Computed values

When MgAg2Cd (Fm-3m) is calculated with r²SCAN, the formation energy per atom is -0.15 eV atom⁻¹.
We ran PBEsol on TiRhAl2 (I4/mmm) (remark: doubtful: it includes the strain energy of another functional's geometry) and found that its formation energy per atom is -0.58 eV atom⁻¹.
We ran SevenNet-0 (machine-learned potential) on Al3P2As (P3m1) and found that its formation energy per atom is -0.59 eV atom⁻¹.
When SnPtS2Se2 (C2/m) is calculated with optB88-vdW (remark: doubtful: it includes the strain energy of another functional's geometry), the formation energy per atom is -0.46 eV atom⁻¹.
When TiNbGe4 (F222) is calculated with PET-OMAD-S (machine-learned potential), the formation energy per atom is -0.49 eV atom⁻¹.
When VWN (Cm) is calculated with SCAN (remark: doubtful: it includes the strain energy of another functional's geometry), the formation energy per atom is -0.58 eV atom⁻¹.
We ran PBEsol on Co4Ni4Si3Ge (Pm) (remark: doubtful: it includes the strain energy of another functional's geometry) and found that its formation energy per atom is -0.48 eV atom⁻¹.
We ran PET-MAD-S 1.6 (machine-learned potential) on ZrNb3WC5 (R3m) and found that its formation energy per atom is -0.60 eV atom⁻¹.
When InGa5As3Sb3 (Cm) is calculated with PBEsol+D3 (remark: doubtful: it includes the strain energy of another functional's geometry), the formation energy per atom is -0.17 eV atom⁻¹.
When Nb2CN (C2/m) is calculated with PBE, the formation energy per atom is -0.83 eV atom⁻¹.
We ran PET-OMAD-S (machine-learned potential) on La2WS6 (R-3) and found that its formation energy per atom is -1.19 eV atom⁻¹.
When Cu2CoSnS4 (Fmm2) is calculated with WC, the formation energy per atom is -0.32 eV atom⁻¹.
We ran r²SCAN on Nb2O5 (P2_1/m) (remark: doubtful: it includes the strain energy of another functional's geometry) and found that its formation energy per atom is -2.88 eV atom⁻¹. Measurements on Nb2O5 (phase not stated) find a formation enthalpy of -1940 kJ/mol (298 K).
We ran PBE+U on Fe2Tl2F7 (Imma) and found that its formation energy per atom is -2.44 eV atom⁻¹.
We ran PBEsol on TlAlH4 (I4/mcm) and found that its formation energy per atom is 0.05 eV atom⁻¹.
When vacancy-ordered double perovskite Rb2SnCl6 is calculated with PBEsol, the formation energy per atom is -1.55 eV atom⁻¹. Experimentally, it has a formation enthalpy of -1529 kJ/mol (single crystal, 298 K).